DFT results

According to r2SCAN, Ba3In2O9Te (Immm) has a hole mass (along a) of 0.43 m_e and a hole mass (along c) of 21 m_e.

According to r2SCAN+rVV10, Ba2P2Zn (Cmc21) has a hole mass (along a) of 0.20 m_e, a hole mass (along b) of 0.91 m_e and a hole mass (along c) of 1.1 m_e.

At the r2SCAN+rVV10 level, C12H4B2Br2Cl4 (C2/c) shows a hole mass (along b) of 4.4 m_e.

At the r2SCAN level, Ba2HgO2Se2Zn (P3m1) shows a hole mass (in the ab plane) of 0.68 m_e and a hole mass (along c) of 47 m_e.

According to r2SCAN+rVV10, F2IRbTl2 (P21/m) has a hole mass (normal to the ab plane) of 0.54 m_e, a hole mass (along a) of 1.1 m_e and a hole mass (along b) of 2.9 m_e.

At the r2SCAN level, GeIrP (Pmn21) shows a hole mass (along c) of 0.13 m_e, a hole mass (along a) of 0.28 m_e and a hole mass (along b) of 0.37 m_e.

At the r2SCAN+rVV10 level, C8H24FeGe4N2S10 (I-4) shows a hole mass (in the ab plane) of 2.5 m_e.

According to r2SCAN+rVV10, SrTmInBr6 (P-31c) has a hole mass (in the ab plane) of 0.76 m_e and a hole mass (along c) of 0.74 m_e.

According to r2SCAN+U, CrO6RhSb (P42nm) has a hole mass (in the ab plane) of 1.8 m_e and a hole mass (along c) of 4.9 m_e.

At the r2SCAN+rVV10 level, BrClO2Tl2 (Pmm2) shows a hole mass (along a) of 1.0 m_e, a hole mass (along b) of 2.1 m_e and a hole mass (along c) of 26 m_e.

According to r2SCAN, InAl4S7 (Pmn21) has a hole mass (along a) of 7.6 m_e and a hole mass (along c) of 9.9 m_e.

According to r2SCAN+U+rVV10, Ba2Cl8CsV (P2/m) has a hole mass (along b) of 4.5 m_e, a hole mass (at 11° from the normal to the bc plane) of 18 m_e and a hole mass (at 11° from c) of 32 m_e.

According to r2SCAN+rVV10, Tl3Ho2TmSe6 (C2/m) has a hole mass (normal to the ab plane) of 0.16 m_e, a hole mass (along b) of 0.46 m_e and a hole mass (along a) of 0.47 m_e.

At the r2SCAN+rVV10 level, C11H8Br3HgN3O (C2/m) shows a hole mass (along b) of 2.1 m_e.

At the r2SCAN+U level, K2Fe(CO3)2 (C2/m) shows a hole mass (along b) of 2.9 m_e and a hole mass (along c) of 15 m_e.

According to r2SCAN+rVV10, Rb2S2SeV (C2/m) has a hole mass (along b) of 1.5 m_e and a hole mass (along c) of 22 m_e.